DFT results

Crystal & Symmetry & Case & Theory & Remark & Result \\
\hline
SnHf$_2$SiO$_8$ & C2/m, #12 & - & r2SCAN & - & conduction-band effective mass 0.42 m_e \\
ordered GaAs$_{0.8}$Sb$_{0.2}$ & I-4m2, #119 & on the lattice of In5As4Sb & HSE06 & - & calculated band gap 0.00 eV \\
NiB$_2$ & P6$_3$/mmc, #194 & - & PET-MAD-S 1.6 (machine-learned potential) & - & min. optical phonon freq. at Γ (imag. as negative) 176.5 cm^-1 \\
LaMnSbO$_6$ & P312, #149 & - & B1WC & - & magnetization M 0.33 μ_B/atom \\
TaNbCN & Imm2 & - & HSE06 & - & D(E) averaged from about 0.2 eV below to about 0.2 eV above E$_F$ 0.500 states/eV per atom; mean carrier speed at the Fermi energy 3.483 10⁵ m/s \\
MoSi2-type Au$_2$Al & - & -0.5% biaxial strain in the (001) plane & MACE-MPA-0 (machine-learned potential) & - & total energy per atom referenced to zero strain 0.209 meV per atom; mean in-plane stress σ$_∥$ (positive = tensile) -0.383 GPa \\
ordered HgS$_{0.5}$Te$_{0.5}$ & P-4m2, #115 & +3% biaxial strain in the (001) plane & PBEsol+D3(BJ) & - & volume per atom 29.1 Å³/atom \\
Hg2Mg3S3Te2 & R3m & - & LDA & - & calculated band gap 0.00 eV \\
La$_2$Sn$_2$Te & R-3m, #166 & - & r2SCAN & - & E$_{form}$ -1.10 eV/atom \\
chalcopyrite CdGeP2 & I-42d & - & r2SCAN & without LO-TO splitting & highest Γ-point phonon frequency 382 cm^-1 \\
Cu$_3$Sn$_4$ & C2/m, #12 & +3.38% shear strain between [100] and [010] & HSE12 & - & D(E) averaged from about 0.2 eV below to about 0.2 eV above E$_F$ 0.296 states/eV per atom; total energy per atom referenced to zero strain 1.966 meV per atom; shear stress σ$_s$ 0.967 GPa \\
Ni$_5$SiAs & P4/mmm, #123 & - & r2SCAN & - & E$_{form}$ -0.34 eV/atom \\